| crystal | case | theory | remark | log₁₀ of the rate coefficient in cm³ molecule⁻¹ s⁻¹ at 100 °C in the high-pressure limit | log₁₀ of the rate coefficient in cm³ molecule⁻¹ s⁻¹ at 200 °C in the high-pressure limit | log₁₀ of the rate coefficient in cm³ molecule⁻¹ s⁻¹ at 300 °C in the high-pressure limit | log₁₀ of the rate coefficient in cm³ molecule⁻¹ s⁻¹ at 400 °C in the high-pressure limit |
|---|---|---|---|---|---|---|---|
| the gas-phase silylation Cu(P(CH3)3)Cp + SiH4 → Cu(P(CH3)3)(SiH3) + CpH | - | transition-state theory with Eckart tunneling on PBE0-D3(BJ)//ωB97X-D3(BJ) | not checked against measurements | -26.3 | -23.6 | -21.8 | -20.5 |
| the gas-phase oxidative addition Mo(CH2CHCH2)Cp(CO) + CH3OH → MoH(CH2CHCH2)(CH3O)Cp(CO) | - | transition-state theory with Eckart tunneling on r2SCAN-D4//ωB97X-D3(BJ) | the same calculation in ωB97M-V missed its lab check on rates; part of the path wasn't followed, so the barrier may be higher; may be far slower at low pressure | -13.4 | -13.8 | -14.0 | -14.1 |
| gas-phase abstraction Rh(acac)3 + H → Rh(CH3C(O)CHC(CH2)O)(acac)2 + H2 | acac: acetylacetonate | transition-state theory with Eckart tunneling on ωB97M-V//ωB97X-D3(BJ) | not checked against measurements | -14.3 | -13.5 | -12.9 | -12.5 |
| metathesis reaction Rh(CH2CHCH2)3 + SiH2Cl2 → RhH(CH2CHCH2)2 + SiHCl2CH2CHCH2 in the gas phase | - | transition-state theory with Eckart tunneling on r2SCAN-D4//ωB97X-D3(BJ) | not checked against measurements; part of the path wasn't followed, so the barrier may be higher | -26.3 | -24.0 | -22.5 | -21.4 |